Simulation summary

We ran r2SCAN+rVV10 on the reaction BH3(g) → BH2* + H* (dissociative adsorption) at the two atoms of one dimer (bare Ge and bare Ge) on clean 2×1 two-atomic-layer Ge film on Si(001) (2.36 nm² simulation cell) and found that its d(B-Ge) of the new bond, product is 1.98 Å and its d(H-Ge) of the new bond, product is 1.55 Å. We ran RPBE//rev-vdW-DF2 on the dissociation step *CH3C(C)CH → *CH3CC + *CH on the (10-11) facet of Ru (remark: not checked against measurements) and found that its reaction energy at infinite separation of the adsorbed species is -0.66 eV.